DFT results

1. Fm-3m LaH2(111)/P63/mmc MoTe2(0001) stack: r2SCAN+rVV10 (remark: this method failed a lab check: work of separation) interfacial work of separation 0.921 J m⁻²